DFT results

r²SCAN predicts that ErNiSi3 (Cmmm, #65) has an elastic constant (C44) of 89.2 GPa, an elastic constant (C55) of 80.8 GPa and an elastic constant (C66) of 104 GPa.